Computed values

- clean Cu(111) surface versus an a-SiO₂ surface with 4.1 OH groups per nm², initial uptake of tetrakis(ethylmethylamido)hafnium after the inhibitor butylphosphonic acid (100 Pa; a full layer wherever it stays), p_precursor = 10 Pa: transition-state theory on optB88-vdW//r²SCAN+rVV10 (no better than guessing on published processes) (remark: r2SCAN+rVV10 missed its lab check on sticking probabilities; first steps on ideal surfaces, not a film's selectivity; one patch of a glass that a learned potential made; the slab has a lower form; this approach missed its lab check on selectivity; uptake on Cu(111) is rough; uptake on SiO2 is rough) log10 of the uptake rate on Cu(111) over that on SiO2 (150 °C) -35.2, log10 of the uptake rate on Cu(111) over that on SiO2 (250 °C) -27.8, log10 of the uptake rate on Cu(111) over that on SiO2 (350 °C) -22.8
- substitutional defect Br_Te in an unsupported 2H-MoTe₂ sheet one monolayer thick: rev-vdW-DF2 (remark: a carrier spreads over the cell; not checked against measurements) formation energy when neutral (from solid Br and solid Te) 0.73 eV
- hydroxylated α-Al₂O₃(0001) slab carrying 15.3 bridging OH groups per square nanometer of surface, Al atom (in C4H10Al; bonded to 2 C, and to 2 O of the surface) of the adsorbed product of the step O-H* + AlEt3 → O-AlEt2* + C2H6, at a coverage of 0.73/nm²: r²SCAN ΔSCF on r²SCAN+rVV10 geometries (remark: its lab check passed, but had no case like this; the product may have lower forms) core-level Al 2p3/2 binding-energy shift (relative to the substrate's own line) -0.48 eV, initial-state part of the Al 2p3/2 shift (relative to the substrate's own line) -0.56 eV, final-state (screening) part of the Al 2p3/2 shift (relative to the substrate's own line) 0.08 eV
- Si-I, gold–nitrogen defect pair (AuSi–NSi), charge -1, spin 1/2, about Cs symmetry, nucleus: Si with 3 Si at 2.31 to 2.34 Å and 1 Au at 2.36 Å, 2.36 Å from the atom with the most spin: HSE06 (remark: rough, as it's sensitive to the k-mesh; the isotropic part lacks core polarization) principal ²⁹Si hyperfine value (smallest in size) 23.3 MHz, principal ²⁹Si hyperfine value (middle in size) 23.9 MHz, principal ²⁹Si hyperfine value (largest in size) 26.0 MHz
- gas-phase dissociative electron attachment e⁻ + GeMe(vinyl) → Ge(vinyl)⁻ + CH3: B2GP-PLYP-D3(BJ)//ωB97X-D3(BJ) (remark: not checked against measurements) thermochemical threshold energy at 0 K 1.74 eV
- an adlayer of CN on Si-terminated TiSi(210) (axes b < c < a), 0.97 nm² cell: rev-vdW-DF2 (remark: not checked against measurements; the surface itself rearranges; at best metastable in rev-vdW-DF2) mean formation energy per adsorbate (11.3 per nm², against CH4(g), NH3(g) and H2(g)) 2.91 eV
- elementary step CH₃CH₂CH₂* + * → CH₃CH₂CH* + H* on Ni(111): harmonic transition-state theory on rev-vdW-DF2 (remark: this method missed its lab check on barriers) log10 of the forward rate constant in s⁻¹ (200 °C) 9.8, log10 of the forward rate constant in s⁻¹ (300 °C) 10.4, log10 of the forward rate constant in s⁻¹ (400 °C) 10.8, log10 of the backward rate constant in s⁻¹ (300 °C, per site at unit coverages) 7.2
- aqueous oxidation of the Ge-Ge bond of GeH(SiH3)2-GeH3 (a cluster model of SiGe) by peracetic acid, single-step oxidation in 1 M etchant, 3 extra water molecules treated explicitly: r²SCAN-D4/SMD//B3LYP-D4 (remark: this method missed its lab check; the change with temperature is unreliable; B3LYP-D4 and ωB97M-V disagree, so the saddle may be misplaced; ωB97M-V's barriers for Ge and SiGe are far above those from measured etch rates) log10 of the Eyring rate per bond in s⁻¹ (80 °C, 1 mol/L of etchant) -3.1
- the gas-phase dissociation AuCl(N2)⁺ → Au(N2) + Cl⁺: ωB97M-V//ωB97X-D3(BJ) (remark: not checked against measurements; a ligand is only loosely held, with no true bond) dissociation energy at 0 K 6.96 eV
- Si2H6 adsorbed on Ni/Si-terminated NiSi(111): r²SCAN+rVV10//rev-vdW-DF2 (remark: the same calculation in rev-vdW-DF2 missed its lab check on binding energies; some starts fell apart, so it may be short-lived) harmonic free energy of adsorption at 10 Pa (200 °C) 0.62 eV, harmonic free energy of adsorption at 10 Pa (300 °C) 0.87 eV, harmonic free energy of adsorption at 10 Pa (400 °C) 1.12 eV
- neutral Zr atom interacting with a neutral Tl atom in vacuum, spin-polarized (unrestricted), lowest state found: scalar-relativistic r²SCAN net number of unpaired spins (2.4 Å apart) 5, net number of unpaired spins (2.6 Å apart) 5
- loss of one I atom from adsorbed SiClI₂ to the surface, forming SiClI* and I*, on Si-terminated CoSi₂(111): harmonic transition-state theory on RPBE//rev-vdW-DF2 log10 of the forward rate constant in s⁻¹ (200 °C) 11.9, log10 of the forward rate constant in s⁻¹ (300 °C) 12.0, log10 of the forward rate constant in s⁻¹ (400 °C) 12.0, log10 of the backward rate constant in s⁻¹ (300 °C, per site at unit coverages) 8.0
- melt-quenched amorphous InGaZnO₄ (quench rate 270 K/ps), O atom (neighbours Ga at 1.86 Å (which has 4 O), Ga at 1.93 Å (3 O), Zn at 2.06 Å (5 O), In at 2.51 Å (5 O); 2.58 Å from the defect) at an O vacancy holding one H (charge +1; as H on metal; the missing O was bonded to 2 In, 1 Ga and 1 Zn; nearest metals Ga at 1.8 Å, Zn at 2.2 Å, In at 2.6 Å, In at 2.8 Å and Ga at 3.3 Å): HSE06 ΔSCF on r²SCAN geometries (remark: not checked against measurements; a learned potential made the glass; without the cell's charged background, about 0.2 eV higher per unit of positive charge) core-level O 1s binding-energy shift (relative to its element's mean in the defect-free film) 0.40 eV
- In-Ga-O in the amorphous phase (In:Ga at. ratio 3:1), O atom (of a hydroxyl; neighbours In at 2.14 Å (which has 6 O), In at 2.25 Å (6 O), In at 2.27 Å (6 O); H at 0.995 Å; 0.99 Å from the defect) at an O vacancy holding two H (charge +2; as one H on metal and a hydroxyl; the missing O was bonded to 1 In and 2 Ga; nearest metals In at 1.8 Å, Ga at 1.8 Å, Ga at 2.7 Å, Ga at 2.9 Å and Ga at 3.5 Å): r²SCAN ΔSCF (remark: a learned potential made the glass; without the cell's charged background, about 0.2 eV higher per unit of positive charge) core-level O 1s binding-energy shift (relative to its element's mean in the defect-free film) 1.34 eV
- monoclinic O₂Zr [No. 14], zirconium-site rhodium (RhZr): r²SCAN with HSE06 band edges (remark: less sure for a partly filled d or f shell; a charge may not be stable; the carriers may be the host's own; the host's gap may be too narrow) transition level above valence band (+4/+2) 0.28 eV, transition level below conduction band (+4/+2) 4.93 eV
- alpha-quartz O₂Si [No. 154], hafnium–oxygen defect pair (Hf_{Si}–Oᵢ), charge -1, spin 1/2, about C1 symmetry, nucleus: O with 1 Si at 1.79 Å, 1 Hf at 2.04 Å and 1 O at 2.05 Å, part of the defect and with the most spin: r²SCAN on HSE06 geometries quadrupole coupling eQVzz/h of ¹⁷O -8.05 MHz, net spin on the atom (in its Voronoi cell) 0.561 electrons
- alpha-Ge, tantalum on a lattice site (TaGe), net magnetization 1 μB (q = 0), 2 μB (q = -1): HSE06 (remark: from an extrapolated curve; such barriers missed their lab check, and real ones can be far lower) classical capture barrier from the configuration-coordinate curves (hole capture at charge -1) 0.77 eV
- substitutional Ga at the Mo site 5.0 Å below the Si-terminated (112) surface of tetragonal MoSi₂: rev-vdW-DF2 (remark: this method missed its lab check on pure metals) substitution energy (Ga taken from gaseous GaH3 minus 3/2 H2, Mo returned to solid Mo) 2.15 eV
- amorphous 2:2:1 indium-gallium-zinc oxide, Ga atom (bonded to 4 O; 2.67 Å from the defect) at interstitial H (charge -1; as H on metal; nearest metals Zn at 1.6 Å, In at 2.1 Å, Ga at 2.7 Å, In at 2.8 Å and In at 3.3 Å): LAK on r²SCAN geometries (remark: such values missed their lab check; a learned potential made the glass; usually not the lowest form at this charge; includes a lasting rearrangement of the glass; the sign means little, as η is near 1) quadrupole coupling C_Q of ⁷¹Ga -28.9 MHz
- the aqueous cleavage of the B-O bond of B(OH)2-OSi(OH)3 (a cluster model of borosilicate glass) by HF with HCl, 3 further explicit waters, etchant at 1 mol/L, its parts already together, associative path: PBE0-D3(BJ)/SMD//B3LYP-D4 (remark: this method missed its lab check) Gibbs energy barrier at 25 °C (largest rise from the reactants or any minimum reached first) 36.5 kJ/mol, log10 of the Eyring rate per bond in s⁻¹ (25 °C, 1 mol/L of preassociated etchant) 6.4
- a-Si₃N₄ surface at coverages of 4.3 nm⁻² for NH₂ and 4.3 nm⁻² for NH, surface Si atom (bonded to 4 N; 3.6 Å below the adsorbate-free surface's top heavy atom) beside reacted CF3COOH (split into C2F3O2 (on Si) and H (on N)), at a coverage of 0.86/nm²: r²SCAN ΔSCF on r²SCAN+rVV10 geometries (remark: its lab check passed, but had no case like this; one small patch, and a learned potential made the glass; the surface is metastable, as it has a lower form; other products may be lower) core-level Si 2p3/2 binding energy (from the vacuum level of the adsorbate-free surface, calibrated to one measured line) 105.53 eV, core-level Si 2p3/2 binding-energy shift (relative to the substrate's own line) 0.30 eV, initial-state part of the Si 2p3/2 shift (relative to the substrate's own line) 0.30 eV, final-state (screening) part of the Si 2p3/2 shift (relative to the substrate's own line) 0.00 eV
- ZrO₂:Ce (Pca2₁, Ce on 6.25% of cation sites), (001) film under -2% biaxial strain, one quasirandom Zr₃₀Ce₂O₆₄ supercell, lowest of the unconstrained polarization-reversal paths found, 32 f.u. reversed: r2SCAN (remark: not checked against measurements) switching barrier 31.2 meV per formula unit
- gaseous RuCl, name: ruthenium monochloride: ωB97M-V without VV10//ωB97X-D3(BJ) (remark: not checked against measurements) mean static electronic polarizability 7.57 Å³
- CH4 adsorbed on Co(0001): detailed balance with unit sticking on rev-vdW-DF2 (remark: this method missed its lab check on binding energies) log10 of the desorption rate constant in s⁻¹ (200 °C) 11.5, log10 of the desorption rate constant in s⁻¹ (300 °C) 11.5, log10 of the desorption rate constant in s⁻¹ (400 °C) 11.5
- B1 MgO, magnesium-site iron (FeMg), 1 × 10^20 defects per cm^3, each with charge +1 and 5 unpaired electrons, no phonon scattering by free carriers: r²SCAN + T-matrix and Boltzmann transport (remark: this method missed its lab check on dopants that give free carriers; leaves out scattering by the defect's spin or reorientation) mean phonon-defect scattering rate from the mass change alone (2 THz) 0.18 ns⁻¹, mean phonon-defect scattering rate from the mass change alone (3 THz) 1.2 ns⁻¹, mean phonon-defect scattering rate from the mass change alone (4 THz) 6.1 ns⁻¹, mean phonon-defect scattering rate from the mass change alone (6 THz) 120 ns⁻¹, mean phonon-defect scattering rate from the mass change alone (8 THz) 43 ns⁻¹, mean phonon-defect scattering rate from the mass change alone (12 THz) 17 ns⁻¹
- bare Mo(110) surface, 1-octanethiol adsorbed, 1.54 nm² supercell, gas pressure 10 Pa: transition-state theory on rev-vdW-DF2//r²SCAN+rVV10 (remark: this method missed its lab check on desorption) log10 of the equilibrium fractional coverage by the intact molecule, ignoring reactions (250 °C) 0.0
- the (212) twin boundary in monoclinic HfO2: r2SCAN shortest Hf-Hf distance 3.21 Å, shortest Hf-O distance 1.93 Å, shortest O-O distance 2.46 Å
- bare Cu(111) surface, reaction RuO4 → RuO3* + O* at a full inhibitor layer of butylamine (bound by BuNH2 → C4H10N* + ½ H2; 6.1 per nm²), less one molecule per cell,, supercell area of 1.48 nm²: optB88-vdW//r²SCAN+rVV10 (remark: not checked against measurements; from a constrained structure, not a true saddle) transition-state energy (relative to the separated reactants) -2.12 eV, activation barrier (from the adsorbed state) 0.75 eV, shift of the transition-state energy by the inhibitor (inhibited less uninhibited surface, each at its best site) -0.22 eV
- Ga-Zn-O in the amorphous phase (Ga:Zn at. ratio 5:1), Ga atom (bonded to 4 O and 1 H; to 4 O without the defect; 1.72 Å from the defect) at interstitial H (charge -1; as H on metal; nearest metals Zn at 1.7 Å, Ga at 1.7 Å, Zn at 3.1 Å, Ga at 3.2 Å and Zn at 3.2 Å): HSE06 on r²SCAN geometries (remark: such values missed their lab check; a learned potential made the glass; usually not the lowest form at this charge; includes a lasting rearrangement of the glass) quadrupole coupling C_Q of ⁷¹Ga -13.3 MHz
- Si-terminated fluorite NiSi2(100) with a flat, clean surface, (1×1) surface cell: PBEsol + Boltzmann transport (remark: the same calculation in r2SCAN missed its lab check on pure metals) diffuseness 1 - p of electron scattering (share of drift momentum lost, 0 if specular) 0.142, added resistivity times thickness per surface of a thick film 2.67 μΩ cm nm, diffuseness 1 - p of electron scattering (share of drift momentum lost, 0 if specular) (before relaxation) 0.095, added resistivity times thickness per surface of a thick film (if it were fully diffuse) 18.72 μΩ cm nm
- In-Zn-O in the amorphous phase (In:Zn at. ratio 1:2), In atom (neighbours O at 2.09, 2.09, 2.10, 2.15 and 2.33 Å; nearest metal Zn at 3.11 Å; 4.37 Å from the defect) at an O vacancy (charge +1; the missing O was bonded to 4 In; nearest metals In at 1.9 Å, In at 2.0 Å, In at 2.5 Å, Zn at 2.9 Å and In at 3.0 Å): HSE06 on r²SCAN geometries (remark: not checked against measurements; a learned potential made the glass; it may ionize in a larger cell; this method's Ga and In couplings were 30 to 70% too small in two measured radicals; the isotropic part lacks core polarization; this form is never the stable one in HSE06) isotropic ¹¹⁵In hyperfine coupling 37.1 MHz, principal ¹¹⁵In hyperfine value (smallest in size) 36.3 MHz, principal ¹¹⁵In hyperfine value (middle in size) 36.5 MHz, principal ¹¹⁵In hyperfine value (largest in size) 38.4 MHz
- In-Zn-O in the amorphous phase (In:Zn at. ratio 1:3), O atom (bonded to 4 Zn; 2.89 Å from the defect) at interstitial H (charge -1; as a hydroxyl; nearest metals Zn at 2.2 Å, Zn at 2.4 Å, Zn at 2.4 Å, Zn at 2.4 Å and Zn at 2.4 Å): r2SCAN (remark: such values missed their lab check; a learned potential made the glass; it may ionize in a larger cell; metals trap two of the electrons, and in HSE06 such forms are almost never as stable as charge +1) quadrupole coupling C_Q of ¹⁷O 1.44 MHz, field-gradient asymmetry η 0.32